[DFT-HSE06] elemental silicon, Sb–Si complex (Sb_Si–Siᵢ), charge 0, spin 1/2, about Cs symmetry, nucleus: Si with 4 Si at 2.33 to 2.36 Å, 5.25 Å from the atom with the most spin, mean of 2 alike (remark: the isotropic part lacks core polarization): isotropic hyperfine interaction with the ²⁹Si nucleus = -20.3 MHz, b(²⁹Si) (A∥ = a + 2b) = -1.56 MHz
[DFT-HSE06] beta-trisilicon tetranitride, N on the Si site, charge -2, spin 1/2, about C1 symmetry, nucleus: Si with 4 N at 1.73 to 1.78 Å, 2.76 Å from the atom with the most spin (remark: the isotropic part lacks core polarization): isotropic hyperfine interaction with the ²⁹Si nucleus = -14.2 MHz, b(²⁹Si) (A∥ = a + 2b) = -1.96 MHz